According to optB88-vdW, a V(Se)⁰ center (site 5 of 5) in NbW₃S₃Se₅ (Cm) (24-atom supercell) has a DOS within ~0.4 eV of E_F of 0.198 states/eV per atom.